When Te at the P position adjacent to a P vacancy defect in zincblende gallium monophosphide in F-43m (charge +1, spin 1/2, about C1 symmetry, nucleus: P with 4 Ga at 2.35 to 2.43 Å, 5.78 Å from the atom with the most spin) is calculated with PBEsol on HSE06 geometries (remark: this charge is never the stable one; the isotropic part lacks core polarization; in a test radical the isotropic part was over 25% off the all-electron value), the A_iso(³¹P) is 125 MHz and the b(³¹P) (A∥ = a + 2b) is 7.68 MHz.